compound  symmetry  case  theory  sub-direct-gap refractive index n(589 nm)  Δn at 589 nm (for hν < direct E_g)
MoO3  Pm  gap: HSE06, wavelength: 589, thickness: 500  r²SCAN+rVV10 with independent particles and HSE06's gap, at 589 nm  2.42  0.118
CsPH₂  #11  gap: G0W0, wavelength: 589, thickness: 500  r²SCAN with independent particles and G0W0's gap, at 589 nm  1.70  0.084
SrCa₂H₄Te  #123  gap: HSE06, wavelength: 589, thickness: 500  r²SCAN with independent particles and HSE06's gap, at 589 nm  2.36  0.003
Rb₂NaLiTe₂  #115  gap: HSE06, wavelength: 589, thickness: 500  r²SCAN+rVV10 with independent particles and HSE06's gap, at 589 nm  2.18  0.015